First-principles data

We ran r²SCAN on a Si vacancy with added 2 H near the interface of pseudomorphic Si0.75Ge0.25 on Si(001) (3.4 Å from interface 1 on the Si side) (remark: one site in one model; a nearby site is lower; a lower state of another sort isn't counted; not checked against measurements) and found that its binding energy (positive if bound) relative to 2 separate atoms of interstitial H 6.8 Å into the Si (Fermi level at the VBM of Si0.75Ge0.25) is 4.15 eV.